## BaZrN2 (space group #122), C substitutional on N, C doping level: 25%
AM05 results
net spin moment of the cell: 0.991 μB
largest spin moment on one atom: 0.307 μB

## Cd4S2TeSe (space group #82)
HSE06 results
bulk modulus: 52 GPa